Calculated properties

We ran r2SCANh on Bi4O7 in No. 2 and found that its enthalpy of formation is -1.15 eV/atom.

When Ba3Ga3Si in Imm2 is calculated with r2SCAN (remark: the magnetic order is undecided), the net spin moment is 0.09 Bohr magnetons per atom.

When Mg2Rh3Sc in No. 164 is calculated with r2SCAN, the phonon-limited electrical resistivity at 300 K in the lowest-resistivity direction is 4.21 μΩ·cm.

When AuTl8 in No. 139 is calculated with PBEsol, the mean atomic volume is 27.5 Å³/atom.

When ordered MgTe0.25Se0.75 in No. 215 is calculated with r2SCAN, the mass density is 3.42 g/cm³, the decomposition energy (negative if stable) is 21 meV per atom and the atomisation energy per atom is 3.44 eV/atom.

When an ordered GaAl2O5(100) slab in No. 58 is calculated with r2SCAN, the ionization potential (IP) is 7.37 eV.

We ran r2SCAN+rVV10 on an O5PaV(110) slab in No. 15 and found that its ionization potential (IP) is 8.79 eV.

When Hf2Mn3Nb in No. 194 is calculated with r2SCAN, the site magnetic moment (max.) is 2.96 μB, the μ_0M_s is 0.00 T, the magnitude of the spin polarisation of the Fermi-level density of states is 0.00 % and the energetic preference for ferromagnetism over the lowest-lying alternative ordering is -30 meV per magnetic atom.

We ran r2SCAN on V2GeC in P63/mmc and found that its enthalpy of formation is -0.54 eV/atom.

When an Al2PbTe4(110) slab in No. 125 is calculated with r2SCAN+rVV10, the γ_surf is 0.27 J/m2.

When orthorhombic lithium superoxide is calculated with r2SCAN, the mass density is 2.41 g/cm³, the decomposition energy (negative if stable) is 40 meV per atom and the atomisation energy per atom is 3.41 eV/atom.

When AgGaMg2Se4 in No. 121 is calculated with G0W0@r2SCAN (with r2SCAN's spin-orbit coupling added), the calculated lowest direct G₀W₀ quasiparticle gap including SOC is 2.93 eV and the calculated Eg,dir − Eg (G0W0+SOC) is 0.00 eV.

We ran r2SCAN+U on CuMgO7P2 in No. 14 and found that its calculated band gap is 2.52 eV.

We ran r2SCAN on CaLuMn4Si4 in No. 123 and found that its bulk elastic modulus is 85 GPa.

When silver(I) orthoborate (Ag3BO3) in No. 167 is calculated with r2SCAN, the enthalpy of formation is -1.03 eV/atom.

When the (110) surface of Rb4PaO5 in I4 is calculated with r2SCAN, the γ_surf is 0.25 J/m2.

When Mg3Se2Te in No. 9 is calculated with a fit to the RPA's screening (on r2SCAN's bands), the screening parameter μ is 1.12 Å⁻¹.

When Zr6AlO in R-3 is calculated with r2SCAN, the mean atomic volume is 19.8 Å³/atom.

When Cu2LiSi in No. 225 is calculated with PBEsol, the electrical resistivity at 300 K is 5.2 μΩ·cm.

We ran r2SCAN+U on CaLaMnNbO6 in No. 7 and found that its site magnetic moment (max.) is 4.19 μB, its μ_0M_s is 0.00 T and its energetic preference for ferromagnetism over the lowest-lying alternative ordering is -7 meV per magnetic atom.

When ordered CaZr0.5Ti0.5SiO5 in No. 2 is calculated with HSE06, the calculated Eg^dir is 5.05 eV and the calculated Eg (with SOC) is 5.02 eV.

We ran HSEsol on CsHgSe3Y in No. 63 and found that its high-frequency dielectric constant ε∞ is 5.46, its minimum optical phonon frequency at q = 0 is 33 cm-1 and its highest zone-centre phonon wavenumber with the longitudinal-optical (LO) correction is 221 cm-1.

We ran r2SCAN on Chevrel-phase Mo6NaSe8 and found that its spin polarization P of the electric current (P < 0 for minority spin) is 0.00 %, its minimum plasma frequency over all directions is 1.08 eV, its largest principal value of the plasma frequency tensor is 1.46 eV, its electron mean free path–resistivity product λρ_0 is 48.5 10⁻¹⁶ Ω m², its resistivity–mean free path product along the most favorable axis is 41.6 10⁻¹⁶ Ω m² and its product of bulk resistivity and mean free path along the least favourable axis is 72.8 10⁻¹⁶ Ω m².

When Ba4Ce2In2O11 in No. 6 is calculated with r2SCANh, the εs is 24.4.